r2SCAN+rVV10 predicts that monoclinic FeGeTe3 (space group Pm, no. 6) has a net spin moment of 0.0 Bohr magnetons per atom.
DFT (r2SCAN) predicts that triclinic MnPr2TlTe5 (space group P1, no. 1) has a cell volume per atom of 34 Å^3/atom.
DFT (r2SCAN) gives Cs5Se2I (space group I4/mcm) a G-modulus of 6 GPa and an elastic modulus of 14 GPa.
DFT (r2SCAN) gives the (121) surface of Ni3MnFe2O8 (space group Imma) a surface energy γ of 1.6 J m⁻².
r2SCAN+rVV10 predicts that monoclinic Mg3SbP (space group P2_1/m, no. 11) has a calculated minimum direct band gap of 1.10 eV.
DFT (r2SCAN) predicts that orthorhombic BaB4O7 (barium tetraborate) (space group Pmn2_1, no. 31) has a cell volume per atom of 9 Å^3/atom.
DFT (r2SCAN) gives hexagonal Sn2SrSe5 (space group P6_3/mcm, no. 193) a formation energy of -0.6 eV per atom.
DFT (r2SCAN) predicts that the (100) surface plane of orthorhombic Ga6PdCr5 (space group Immm, no. 71) has a work function φ of 4.5 eV.